First-principles data

Hf + Bi system (two neutral atoms in free space), lowest electronic state found, head-on collision, vs. center-of-mass energy by scalar-relativistic ωB97M-V (remark: not checked against measurements) → classical turning point at 300 eV 1.033 angstrom, classical turning point at 1000 eV 0.783 angstrom, classical turning point at 3000 eV 0.591 angstrom
pristine rhodium (111) substrate, C atom (bonded to 2 H, and to 3 Rh of the surface) of intact adsorbed CH2, adsorbed at a surface density of 1.01 × 10¹⁴ per cm² by r2SCAN ΔSCF on r2SCAN+rVV10 geometries (remark: at best metastable, as a reacted form is lower) → binding energy of the C 1s photoemission line (zero at the Fermi level, calibrated using one measured line) 283.64 eV
Al2O3 on In-terminated InAs(001), In atom (bonded to 1 H at 1.70 Å, 1 O at 2.13 Å and 2 As at 2.60 to 2.61 Å; 0.8 Å into the InAs from the interface) in a stack by DFT-HSE06 (remark: one small model of the interface) → IAO atomic charge of indium in the electronic ground state 0.56 e
monoclinic InGaZnO₄ (P2/m), Os-on-Ga substitution (OsGa), Ga and Zn ordered in rows, charge +3, spin 1, about Cs symmetry, nucleus: O with 1 Os at 1.89 Å and 3 In at 2.30 to 2.39 Å, 1.89 Å from the atom with the most spin by r2SCAN on HSE06 geometries (remark: in a test radical the isotropic part was over 25% off the all-electron value) → ¹⁷O isotropic hyperfine coupling constant -11.3 MHz, anisotropic ¹⁷O hyperfine coupling constant b (A∥ = a + 2b) 6.77 MHz
gas-phase ion-pair formation e⁻ + Co(MeCp)(CO) → Co(MeCp)⁻ + CO⁺ + e⁻ by r2SCAN-D4//ωB97X-D3(BJ) (remark: not checked against measurements) → thermochemical threshold at 0 K 15.52 eV
gaseous H5O3Si3 (SMILES O1[SiH]O[SiH2]O[SiH2]1) by ωB97M-V//ωB97X-D3(BJ) (remark: not checked against measurements) → first adiabatic ionization energy 6.61 eV
Si(100)(2×1) with two Cl atoms per dimer (one on each Si), etch step Cl2(g) → Cl (on the site's neighbour Si) + Cl (on the site's own Si), with the surface's Si-Si (the named bond) parted (the first reaction of Cl2 near the Si-Si dimer bond of (*O)(*Si)(*SiCl)SiCl; O inserted in one of its back bonds), cell area 1.18 nm² by HSE06-D3(BJ)//r2SCAN+rVV10 (remark: r2SCAN+rVV10 missed its lab check on barriers; another bond may react more easily) → activation energy E_a with respect to the adsorbed reactant state 0.77 eV, energy of the transition state with respect to the infinitely separated reactants 0.56 eV, reverse activation barrier 2.84 eV, overall activation barrier ΔE‡ (largest uphill difference between any state and a subsequent one) 0.77 eV
OH-terminated α-cristobalite SiO₂(101) bearing 4.9 single Si–OH groups per square nanometer, C atom (in C3H8ClOSi; bonded to 2 H, C and Si) of the adsorbed product of the step O-Si(nPr)Cl2* + H2O → O-Si(nPr)Cl(OH)* + HCl (earlier: Si(nPr)Cl3 binds at O-H and loses Cl as HCl), adsorbed at a surface density of 0.61 × 10¹⁴ per cm² by HSE06 ΔSCF on r2SCAN+rVV10 geometries (remark: its lab check passed, but had no case like this; the product may have lower forms) → BE(C 1s) relative to E_vac of the surface prior to adsorption (single-line experimental calibration) 290.00 eV
trigonal W₂C (P3̄1m), interstitial H (Hᵢ), H at its preferred site, with 6 W and 2 C in its coordination shell by DFT-r2SCAN → q_Bader(H) -0.43 e, V_Bader(H) 3.6 Å^3
Si dopant on the Zr site at the 180° (010) domain wall in orthorhombic Pca2_1 ZrO₂, defect of charge 0 at (0, 0, 0) in paraelectric parent coordinates, one per 54 Å² of Pbca-like wall, tetragonal pattern inverted, polar layers unshifted by r2SCAN+rVV10 (remark: not checked against measurements) → domain-wall binding energy of the defect (positive = bound) 0.012 eV, magnitude of the energy change of the defect from one domain to the other 0.001 eV
the gas-phase reaction AlHEt2 → AlHEt + Et by a collision-limit estimate on ωB97M(2)//PBE0-D3(BJ) (remark: not checked against measurements) → log10 of the upper limit to the high-pressure-limit rate constant (s⁻¹) at 200 °C -16.3, log10 of the upper limit to the high-pressure-limit rate constant (s⁻¹) at 300 °C -10.0, log10 of the upper limit to the high-pressure-limit rate constant (s⁻¹) at 400 °C -5.5
gas-phase reaction RuCpEt(CO)2 + HF → RuCpF(CO)2 + C2H6 by ωB97M(2)//PBE0-D3(BJ) (remark: not checked against measurements) → heat of reaction at 298 K (ΔH, negative if exothermic) -5.2 kJ/mol